Simulation summary

According to HSEsol, a (001) slab of Na<sub>4</sub>TlI<sub>5</sub> (space group Immm, no. 71) (11.5 Å film) has a conduction band minimum below the vacuum level of 1.99 eV.